Computed values

[HSE06-D3(BJ)//r²SCAN+rVV10] a-SiO2 (4.1 OH/nm²), MoO2Cl2 adsorbed on a full inhibitor layer of dichlorodimethylsilane (bound by SiMe2Cl2 + H* → SiC2H6Cl* + HCl; 2.8 per nm²), slab cell with a surface area of 1.45 nm² (remark: not checked against measurements; one patch of a glass that a learned potential made; the slab has a lower form): energy of molecular adsorption, with negative values meaning bound = -0.57 eV